Calculated properties

| crystal | space group | case | method | remark | result |
|---|---|---|---|---|---|
| ScCu4P2 | P4_2/mnm | neutral P on the Cu site (P_Cu), periodic cell with 28 atoms | hybrid DFT (HSE06) | - | density of states within about 0.4 eV of the Fermi energy 0.180 states/eV per atom |
| Sc2Mn3Al | R-3m | - | DFT (r2SCAN) | - | density of states within about 0.4 eV of the Fermi energy 0.804 states/eV per atom |
| EuHgPb | P6_3mc | (10-10)-oriented surface, film thickness 12.9 Å | DFT (r2SCAN) | - | net magnetization 2.39 Bohr magnetons per atom |
| ferberite (iron tungstate) | - | (001)-oriented surface, film thickness 7.4 Å | DFT (r2SCAN) | - | net magnetization 0.67 Bohr magnetons per atom |
| In2Ga4P3As3 | P-4m2 | neutral H interstitial, 24-atom cell, from the pure elements | PET-OMat-S (machine-learned potential) | - | E_f 1.28 eV |
| Fe2Pd6Ag | - | (001)-cut slab, ~8 Å thick, indexed on the ordered crystal's axes | DFT-PBEsol | - | a-axis lattice constant 3.895 Å; unit-cell parameter b 8.637 Å; average nearest-neighbor distance 2.514 Å; thickness t measured between outermost atomic centres 6.310 Å |
| CaGa2Al2 | P4/nmm | - | MGGAC | - | density of states within about 0.2 eV of the Fermi energy 0.183 states/eV per atom |
| HgZn4S3Te2 | R3m | (11-20) surface, 6.1 Å film | DFT (r2SCAN) | - | E_vac − E_VBM 5.86 eV |
| HfZrCoNi | Amm2 | (110)-oriented surface, film thickness 6.3 Å | DFT-PBEsol | - | calculated band gap E_g 0.00 eV |
| KHBr2 | I4/mcm | (100)-oriented surface, film thickness 10.9 Å | SCAN | - | E_vac − E_VBM 7.00 eV |
| ZrFe4SiGe | Cmmm | - | MACE-MPA-0 (machine-learned potential) | - | isotropic shear modulus μ (Hill approximation) 62.81 GPa; VRH Young's modulus 166.9 GPa; highest phonon frequency at q = 0 for the cell used in the calculation 370.4 cm-1; ΔE_mix vs. P42/mnm ZrFe4Si2 and P42/mnm ZrFe4Ge2 1.820 meV atom⁻¹; Poisson's ratio (Hill) 0.328; aggregate compressional wave velocity V_P 5.737 km/s |
| Cr3CN | Cmcm | (110)-oriented surface, film thickness 7.9 Å | v2-sregTM | - | calculated band gap E_g 0.00 eV |
| PdSe | P63/mmc | - | PBEsol+DMFT | - | largest persistent d-electron local moment in the paramagnet 0.056 μ_B; maximum equal-time d-shell moment 0.880 μ_B; quasiparticle mass enhancement 1.092 |
| MgScNO | P4/mmm | Y substitutional on Sc (Y_Sc), substitution level 1/8 | MACE-MPA-0 (machine-learned potential) | - | substitution energy E_sub 1.02 eV |
| magnesium metasilicate post-perovskite | Cmcm | In substitutional on Si (In_Si), substitution level 1/12 | BEEF-vdW | doubtful: it includes the strain energy of another functional's geometry | substitution energy E_sub 6.07 eV |
| NaAcPb2S4 | I4/mmm | (100)-oriented surface, film thickness 5.9 Å | DFT (r2SCAN) | - | calculated band gap E_g 2.40 eV |